Formula & Space group & Theory & Double refraction & Refraction index \\
\hline
Na$_2$AgAs & Cmcm, #63 & r2SCAN, of the electrons alone, at long wavelengths & 0.952 & 3.107 \\
AsTeI & Pnma, #62 & r2SCAN, of the electrons alone, at long wavelengths & 1.089 & 3.638 \\
SrCaIBr$_3$ & Pc, #7 & r2SCAN, of the electrons alone, at long wavelengths & 0.007 & 1.836 \\
LiLuO$_2$ & R$\bar{3}$m, #166 & HSE06, of the electrons alone, at long wavelengths & 0.178 & 1.872 \\
BiBr3 & C2/m & r2SCAN, of the electrons alone & 0.248 & 2.134 \\
RbKI2Br4 & P2/m & r2SCAN, of the electrons alone, at long wavelengths & 1.079 & 2.051 \\
Bi4HgSe7 & C2/m & r2SCAN, of the electrons alone, at long wavelengths & 0.596 & 3.891 \\
Ba(ClO$_2$)$_2$ & C2/m, #12 & r2SCAN, of the electrons alone, at long wavelengths & 0.289 & 1.759 \\
ordered MoSe$_{1.5}$S$_{0.5}$ & P3m1, #156 & r2SCAN, of the electrons alone, at long wavelengths & 1.410 & 3.560 \\
K$_2$(ClF$_4$)(HF$_2$) & P$\bar{1}$, #2 & HSE06, of the electrons alone, at long wavelengths & 0.159 & 1.374 \\
CaIn$_2$P$_2$ & P6$_3$/mmc, #194 & r2SCAN, of the electrons alone, at long wavelengths & 0.136 & 3.180 \\
Li$_2$Si$_3$O$_7$ & Pbcm, #57 & r2SCAN, of the electrons alone, at long wavelengths & 0.012 & 1.541 \\